DFT results

formula & space group & functional & result \\
\hline
Ba2CaBi2CuF14 & C2/c & DFT-r2SCAN & ΔHf -3.2 eV/atom \\
Ti2FePdSb2 & I-42d & DFT-r2SCAN & electron effective mass m* 1.80 m_e \\
CuGaSn & F-43m & DFT-r2SCAN & modulus of elasticity in shear 25.2 GPa; modulus of elasticity 68.5 GPa; Poisson's ratio 0.36; density ρ 7.39 g/cm³; bulk modulus under hydrostatic loading 80.7 GPa; Ranganathan–Ostoja-Starzewski anisotropy index 0.00 \\
RhIrZnSn & F-43m & DFT-r2SCAN & Fermi-level density of states g(EF) in the presence of SOC 0.50 per eV per atom \\